Calculations on Gd-doped wurtzite AlN with Gd on 33.3% of cation sites ((0001) growth plane, -3% biaxial strain, disorder represented by a single quasi-random Al32Gd16N48 supercell) with LDA (remark: not checked against measurements) yield a cell length a of 3.227 Å and a lattice parameter c of 5.340 Å.
Calculations on MgO:Be (rock salt, 4 Be_Mg in 16 f.u.) (one quasi-random cell, (111) film clamped to the lattice of TiN, space group P1, pseudocubic axes a ≤ b ≤ c) with LDA (remark: not checked against measurements; for one orientation of the dopants) yield an a-axis length of 4.142 Å, a b-axis lattice constant of 4.147 Å, a c of 4.170 Å, a unit-cell volume per formula unit (V/Z) of 17.89 Å3 and a largest departure of a unit-cell angle from 90° of 2.0 degrees.
Calculations on wurtzite Al0.83Sc0.17N with Y on 12.5% of the cation sites (stress-free, one quasi-random Al34Sc8Y6N48 cell) with r2SCAN+rVV10 (remark: not checked against measurements) yield a cell length a of 3.279 Å and a lattice parameter c of 5.045 Å.
Calculations on h-BN-like layered hexagonal ZnO (layers held flat) (in-plane lattice fixed to that of wurtzite (0001) at +1% biaxial strain) with PBEsol (remark: not checked against measurements) yield a cell length a of 3.261 Å and a lattice parameter c of 4.808 Å.
With r2SCAN+rVV10, we obtain for an anatase TiO2 supercell of 8 formula units with 2 Ti replaced by Sc and 2 H added interstitially (most stable of the configurations tested, unstressed P-1 structure, axes as in ideal anatase with a ≤ b) (remark: not checked against measurements) an a-axis length of 3.825 Å, a b-axis lattice constant of 3.825 Å, a c of 9.795 Å, a unit-cell volume per formula unit (V/Z) of 35.82 Å3 and a largest departure of a unit-cell angle from 90° of 0.9 degrees.
Calculations on cation-deficient rocksalt Al0.75Sc0.25N with 18.8% Hf and 6.25% compensating vacancies on the cation sublattice (unstressed, disorder represented by a single Al24Sc12Hf9N48 quasirandom cell) with PBEsol (remark: not checked against measurements) yield a cell length a of 4.288 Å.
With r2SCAN+rVV10, we obtain for perovskite CaTiO3 with 2 Al for Ti and 1 O vacancy in 8 formula units (lowest arrangement found, stress-free, space group P1, pseudocubic axes a ≤ b ≤ c) (remark: not checked against measurements) an a-axis length of 3.769 Å, a b-axis lattice constant of 3.778 Å, a c of 3.805 Å, a unit-cell volume per formula unit (V/Z) of 54.17 Å3, an average M–X–M angle between connected octahedra of 156.1 degrees and a largest departure of a unit-cell angle from 90° of 0.4 degrees.
With r2SCAN+rVV10, we obtain for S-doped wurtzite ZnO (2.08% anion substitution) (fully relaxed Zn48O47S supercell) (remark: not checked against measurements) a cell length a of 3.236 Å and a lattice parameter c of 5.217 Å.
Calculations on Lu-doped wurtzite Al0.67Sc0.33N with Lu on 4.17% of cation sites (unstressed, disorder represented by a single Al30Sc16Lu2N48 quasirandom cell) with LDA (remark: not checked against measurements) yield a cell length a of 3.277 Å and a lattice parameter c of 4.906 Å.
With LDA, we obtain for Ca-Si co-doped wurtzite Al0.67Sc0.33N with 8.33% Ca and 8.33% Si on the cation sites (unstressed, disorder represented by a single Al24Sc16Si4Ca4N48 quasirandom cell) (remark: not checked against measurements) a cell length a of 3.289 Å and a lattice parameter c of 4.943 Å.
Calculations on polar orthorhombic (Pca21) ZrO2 ((111) film at +2% biaxial strain) with LDA (remark: not checked against measurements) yield a cell length a of 5.259 Å, a b lattice parameter of 5.056 Å and a lattice parameter c of 5.062 Å.
Calculations on Hf/C co-substituted zinc-blende AlN with cation-site Hf and anion-site C fractions of 4.17% and 4.17% respectively (unstressed, disorder represented by a single Al46Hf2C2N46 quasirandom cell) with PBEsol (remark: not checked against measurements) yield a cell length a of 4.408 Å.